Computed values

1. LiCd₂InSe₄ (Cm): r2SCAN+rVV10 energy of formation -0.86 eV/atom